4H-carborundum, magnesium-for-silicon substitution (Mg_Si), on the quasi-cubic site of Si, net spin 2 μB at charge 0 and 1 μB at charge -1 by r²SCAN (remark: this method missed its lab check) -> transition level ε(0/1−) measured from the VBM 0.44 eV, transition level ε(0/1−) measured down from the CBM 2.17 eV
non-polar orthorhombic (Pbcn) HfO2 with Sr on 3.12% of the cation sites and compensating vacancies on 1.56% of the O sites, clamped to the polar phase's (001) plane at -3% biaxial strain, in its own lowest orientation, one quasi-random Hf31SrO63 cell by r2SCAN+rVV10 -> mean q_B(Sr) 1.60 e, mean q_B(Hf) 2.72 e, mean q_B(O) -1.36 e
CaCuIn₂ (Cmcm, No. 63), r2SCAN structure, axes a < c < b by LAK -> G/A (ballistic) across (111) 0.412 ×10¹⁵ S/m²
La(NH₂)(g) + e⁻ → La(g) + NH₂⁻(g) by ωB97M-V//ωB97X-D3(BJ) (remark: not checked against measurements; an atom's spin-orbit lowering may be too small) -> E_th (thermochemical, 0 K) 3.40 eV